First-principles data

| crystal | symmetry | functional | result |
|---|---|---|---|
| AgSbF$_{6}$ | Ia$\bar{3}$ | r2SCAN | m$_{e}$* (DOS) 0.55 m0; effective DOS N$_{c}$ (T = 300 K) 1e+19 per cm³; energy difference between the first and second conduction bands 2.12 eV; hole effective mass m$_{p}$* 11 m0; hole density-of-states effective mass 21 m0; effective density of states for holes at room temperature 2.5e+21 per cm³ |
| KCaBiCl$_{6}$ | P$\bar{3}$1c | r²SCAN+rVV10 | occupied Cl 3p band center relative to the valence band maximum -1.42 eV |
| LaRh$_{2}$GeSi | I4mm | r2SCAN | bulk elastic modulus 127 GPa |
| Ag3Ni3TeO8 | C2/m | r²SCAN+U | mean atomic volume 13.0 Å³ per atom |